At the r2SCAN+SOC level, a neutral H interstitial in Hf4PdCu (space group P4/mmm) (54-atom cell, from the pure elements) (remark: doubtful: it includes the strain energy of another functional's geometry) shows a defect formation energy of -0.8 eV.

According to r2SCAN, a neutral V_Zn center (site 2 of 2) in Zn2Cd5S7 (space group Cm) (vs. pure elements, 28 atoms/cell) has a defect formation energy of 4.6 eV.

At the r2SCAN level, a neutral V_Ti center (site 4 of 5) in Zn3AgTi12 (space group P4/mmm) (vs. pure elements, 32 atoms/cell) shows a defect formation energy of 2.1 eV.

At the r2SCAN level, a neutral Ta_Pt center in Pt2FeTa (space group I4/mmm) (vs. pure elements, 36 atoms/cell) shows a defect formation energy of 2.0 eV.

At the LDA level, a neutral Cs_i center in LiCsTeCl6 (space group P312) (vs. pure elements, 27 atoms/cell) (remark: doubtful: it includes the strain energy of another functional's geometry) shows a defect formation energy of -1.5 eV.

At the PET-MAD-S 1.6 (machine-learned potential) level, a neutral H interstitial in Sc8As3Te4S (space group R-3m) (32-atom cell, from the pure elements) shows a defect formation energy of 0.4 eV.

According to HSE06, a neutral Zn-on-Ag antisite in BaAgZn2 (space group R-3m) (32-atom cell, from the pure elements) (remark: doubtful: it includes the strain energy of another functional's geometry) has a defect formation energy of -0.1 eV.

At the HSE06 level, a neutral Al_Zn center in Al3ZnTi2 (space group P63/mmc) (vs. pure elements, 36 atoms/cell) (remark: doubtful: it includes the strain energy of another functional's geometry) shows a defect formation energy of -0.2 eV.